Calculations on an additional F atom in a-WSi<sub>2</sub> (not ZPE-corrected, mean across cells) with RPBE on rescaled r2SCAN geometries (remark: not checked against measurements; a cell of the glass isn't fully settled; a most stable site has a host atom moved to another place, and a lower one may have been missed; a learned potential made the glass) yield a solution energy at the most stable site (per atom, from F2 gas) of -2.08 eV. Calculations on an additional H atom in a-Ru<sub>50</sub>Ta<sub>50</sub> (energetically most favourable site in one cell, with tantalum neighbours 1.95, 1.97, 1.98 and 2.08 Å away, ZPVE omitted) with r²SCAN (remark: this method missed its lab check on diffusion barriers; a learned potential made the glass) yield a solution energy at the most stable site (per atom, from H2 gas) of -0.46 eV. Calculations on an additional O atom in a-Ru<sub>72</sub>B<sub>28</sub> (in one cell, at the most stable site, with nearby atoms B 1.40, B 1.44, Ru 2.03 Å away, without zero-point energy) with RPBE on rescaled r2SCAN geometries (remark: not checked against measurements; a learned potential made the glass) yield a solution energy at the most stable site (per atom, from triplet O2 gas) of -0.41 eV. With PBEsol on rescaled r2SCAN geometries, we obtain for an additional N atom in a-W<sub>2</sub>N (in one cell, at the most stable site, with nearby atoms W 2.10, W 2.12, W 2.12, W 2.16, W 2.21, W 2.22 Å away, without zero-point energy) (remark: not checked against measurements; a learned potential made the glass) a solution energy at the most stable site (per atom, from N2 gas) of -1.83 eV. Calculations on an additional C atom in a-WSi<sub>2</sub> (in one cell, at the most stable site, with nearby atoms Si 1.87, Si 1.93, Si 1.98, Si 1.99, Si 1.99 Å away, without zero-point energy) with r²SCAN (remark: not checked against measurements; a learned potential made the glass) yield a solution energy at the most stable site (per atom, from diamond) of 0.65 eV. With r²SCAN, we obtain for an additional O atom in a-Ti<sub>42</sub>Si<sub>8</sub>N<sub>50</sub> (energetically most favourable site in one cell, with titanium neighbours 1.97, 2.01, 2.14 and 2.20 Å away, ZPVE omitted) (remark: not checked against measurements; a learned potential made the glass) a solution energy at the most stable site (per atom, from triplet O2 gas) of -4.70 eV. With r²SCAN, we obtain for an additional Cl atom in a-Ta<sub>4</sub>N<sub>5</sub> (in one cell, at the most stable site, with nearby atoms Ta 2.38, Ta 2.45, Ta 2.48, N 2.68 Å away, without zero-point energy) (remark: not checked against measurements; a most stable site has a host atom moved to another place, and a lower one may have been missed; a learned potential made the glass) a solution energy at the most stable site (per atom, from Cl2 gas) of -0.95 eV. Calculations on an additional O atom in a-Ru<sub>50</sub>Ta<sub>50</sub> (in one cell, at the most stable site, with nearby atoms Ta 2.10, Ta 2.11, Ta 2.11, Ta 2.12, Ru 2.39 Å away, without zero-point energy) with r²SCAN (remark: not checked against measurements; a learned potential made the glass) yield a solution energy at the most stable site (per atom, from triplet O2 gas) of -3.40 eV. With RPBE on rescaled r2SCAN geometries, we obtain for an additional C atom in a-W<sub>2</sub>N (in one cell, at the most stable site, with nearby atoms W 2.12, W 2.14, W 2.16, W 2.17, W 2.18, W 2.19 Å away, without zero-point energy) (remark: not checked against measurements; a learned potential made the glass) a solution energy at the most stable site (per atom, from diamond) of -1.34 eV. With PBEsol on rescaled r2SCAN geometries, we obtain for an additional F atom in a-TiN (before zero-point correction, for one supercell, atom in its lowest-energy position 2.06 Å, 2.12 Å and 2.20 Å from three nearby Ti atoms) (remark: not checked against measurements; a learned potential made the glass) a solution energy at the most stable site (per atom, from F2 gas) of -3.77 eV. With r²SCAN, we obtain for an extra O atom in amorphous TiSi (in one cell, at the most stable site, with nearby atoms Ti 1.94, Ti 1.98, Ti 1.99, Ti 2.02 Å away, without zero-point energy) (remark: not checked against measurements; a learned potential made the glass) a solution energy at the most stable site (per atom, from triplet O2 gas) of -4.07 eV. Calculations on an additional H atom in a-Cu<sub>50</sub>Zr<sub>50</sub> (energetically most favourable site in one cell, with zirconium neighbours 2.02, 2.05, 2.07 and 2.08 Å away, ZPVE omitted) with r²SCAN (remark: this method missed its lab check on diffusion barriers; a learned potential made the glass) yield a solution energy at the most stable site (per atom, from H2 gas) of -0.93 eV.